DFT results

With SevenNet-l3i5+D3(BJ) (machine-learned potential), we obtain for AgF₆NaTi [P312] (remark: without LO-TO splitting) a top zone-centre optical mode of 555 cm^-1.
Calculations on As₅In₆P [P-4m2] with DFT-HSE06 yield a computed Eg^dir of 0.532 eV.
Calculations on GaLiSSe [I2₁2₁2₁] with DFT-r2SCAN (remark: without LO-TO splitting) yield a top zone-centre optical mode of 361 cm^-1.
Calculations on Sc3Ru2Ni [P4/mmm] with r2SCAN+rVV10 yield a DOS within ~0.2 eV of EF of 0.372 states/eV per atom.